Calculated properties

Compound  Space group  Theory  Lowest optical-branch frequency at the BZ center (negative for an imaginary mode) [1/cm]
Sb₂Al₂N₃P  P3m1, No. 156  GGA-PBEsol  -67.89